DFT results

LiMgAs (F-43m) by r²SCAN+rVV10 -> enthalpy of formation -0.89 eV atom⁻¹
Cd4Ga2HgSe8 (P2, No. 3) by r²SCAN+rVV10 -> enthalpy of formation -0.64 eV atom⁻¹
K3ScV2O8 (P-3m1) by r²SCAN+rVV10 -> enthalpy of formation -2.83 eV atom⁻¹
Ca2Pb3O8 (C2/m) by r2SCAN meta-GGA -> enthalpy of formation -1.71 eV atom⁻¹
Rb3Hg2Cl2F5 (I4/mmm) by r2SCAN meta-GGA -> enthalpy of formation -2.10 eV atom⁻¹
Cs2TaNiTe4 (C2/c) by r²SCAN+rVV10 -> enthalpy of formation -0.75 eV atom⁻¹
KSn3Te4 (Cmmm, No. 65) by r²SCAN+rVV10 -> enthalpy of formation -0.44 eV atom⁻¹
AsCuGeTe (R3m, No. 160) by HSE06 hybrid DFT -> enthalpy of formation -0.08 eV atom⁻¹
PtSbTi6 (Pm-3, No. 200) by DFT (PBEsol) -> enthalpy of formation -0.56 eV atom⁻¹
full-Heusler MnRu2Si by r2SCAN meta-GGA -> enthalpy of formation -0.57 eV atom⁻¹
Fe64NiSi63 (Pm-3m, No. 221) by DFT (PBEsol) -> enthalpy of formation -0.61 eV atom⁻¹
Ba5Co5O14 (C2, No. 5) by r²SCAN+U -> enthalpy of formation -1.99 eV atom⁻¹